Simulation summary

According to r2SCAN, neutral aluminum on the antimony site (AlSb) in Al6As5Sb [Pmm2] (72-atom supercell) (remark: doubtful: the moment doesn't fit the electron count, so bands are partly filled on this k-mesh) has a net spin moment of the cell of 1 μB and a largest spin moment on one atom of 0.180 μB.
At the r2SCAN+rVV10 level, the (10-11) surface plane of In2Ni2Mg3 [R-3m] (11.5 Å thick film) (remark: doubtful: the cells may differ in a second way, such as a distortion that only some of them made, so their differences needn't come from the stated change) shows a work function of 3.55 eV.
According to PET-OMat-S (machine-learned potential), indium on the gold site (InAu) (next to 9 Au, 1 La and 4 Zn) in Zn5Au7La [C2] (sublattice concentration 1/14) (remark: doubtful) has a substitution energy of -0.02 eV.
At the PBEsol level, neutral iron on the platinum site (FePt) in Ni3Pt2Fe3 [Pmmm] (32-atom supercell) shows a density of states within about 0.4 eV of the Fermi level of 0.879 states/eV per atom, a spin polarisation near the Fermi level of -38.33 %, a net spin moment of the cell of 46.59 μB and a largest spin moment on one atom of 2.982 μB.